compound; symmetry; system; method; remark; result
BaPbSO6 (110); F-43m; film thickness 8.8 Å; DFT-PBE; doubtful: the cell's symmetry or starting geometry may have kept it from a lower structure; DOS within ~0.2 eV of E_F 1.283 states/eV per atom
FeTi2S4; C2/m; -; AM05; -; DOS within ~0.2 eV of E_F 0.549 states/eV per atom
CaF2-type nickel disilicide (111); -; film thickness 12.4 Å; DFT-PBE; -; DOS within ~0.2 eV of E_F 0.303 states/eV per atom
NaBi; -; (110) thin film, approx. thickness: 14 Å, orientation: {100} (parent cubic basis), substitution: K for outermost Na; DFT (LDA); doubtful; DOS within ~0.2 eV of E_F 0.475 states/eV per atom
HfZrN2; I41/amd; -; rev-vdW-DF2; -; DOS within ~0.2 eV of E_F 0.293 states/eV per atom
TaMoN2 (100); Imm2; film thickness 5.8 Å; DFT-PBEsol; -; DOS within ~0.2 eV of E_F 0.531 states/eV per atom
PdPTe; Cm; (010) surface, 5.4 Å film; DFT-PBEsol; -; DOS within ~0.2 eV of E_F 0.603 states/eV per atom
Fe2CoNi; P4/mmm; -; DFT-PBE; -; "DOS within ~0.2 eV of E_F 1.187 states/eV per atom; average electron speed at the Fermi level 2.261 10⁵ m/s; near-E_F spin polarization -76.92 %; highest spin magnetic moment among all atomic sites 2.691 μ_B"
HfWO4; P4/mmm; (101) surface, 5.7 Å film; DFT (LDA); -; DOS within ~0.2 eV of E_F 0.643 states/eV per atom
TaAg (001); P4/nmm; film thickness 18.1 Å; WC; -; DOS within ~0.2 eV of E_F 1.081 states/eV per atom
Mn2Cu3 (100); C2/m; film thickness 11.0 Å; DFT-PBEsol; -; "DOS within ~0.2 eV of E_F 0.831 states/eV per atom; near-E_F spin polarization -34.04 %; highest spin magnetic moment among all atomic sites 3.754 μ_B"
TiVC2 (10-10); R-3m; film thickness 3.5 Å; DFT-PBE; -; DOS within ~0.2 eV of E_F 0.426 states/eV per atom